First-principles data

formula & symmetry & system & functional & d$_{NN}$(Ta) at the dislocation core, q = +1 [angstrom] & Löwdin atomic charge of Ta at the dislocation core (defect charge state +1) [e] & separation between the most favourable binding site and the centre of the dislocation core in charge state +1 [angstrom] & excess Voronoi volume of its most stable site in the clean dislocation core, for charge state +1 [%] \\
\hline
SiC & P6$_3$mc & Ta substituting for Si at the C-core basal-plane 30° Shockley partial, 4H polytype, Burgers vector 1/3⟨1-100⟩, line along ⟨11-20⟩, glide plane (0001), core structure: glide set, with its core atoms paired along the line, one defect per 12.3 Å of line & DFT-r2SCAN & 1.98 & 1.27 & 2.7 & 4.2 \\